[LC-ωPBE-D3(BJ)/SMD//B3LYP-D4] cleavage of the Ge–O bond by H3PO4 in water for the Ge(OH)3-OGe(OH)3 cluster model of GeO2, 3 extra explicit H2O, [etchant] = 1 M, associative alternative to the lowest pathway found (remark: this method missed its lab check): effective activation Gibbs energy at 25 °C (maximum rise above the lowest preceding minimum, reactants included) = 41.6 kJ mol⁻¹
[r2SCAN-D4/SMD//B3LYP-D4] breaking of the silicon–silicon bond in SiH2(OH)-SiH3 (a molecular model of silicon) by the F⁻ anion with the NH4⁺ cation in water, 3 extra explicit H2O, [preassociated etchant] = 1 M, associative alternative to the lowest-energy path found (remark: this method missed its lab check): effective activation Gibbs energy at 25 °C (maximum rise above the lowest preceding minimum, reactants included) = 65.1 kJ mol⁻¹